DFT results

Compound & Symmetry & Method & Remark & Mixing enthalpy with respect to R3 NaLa$_{2}$NbO$_{6}$ and R3 NaSc$_{2}$NbO$_{6}$ [meV per atom] \\
\hline
NaLaScNbO6 & R3 & MACE-MPA-0 (machine-learned potential) & doubtful: the cell and its end members may not have kept one structure & -16.08 \\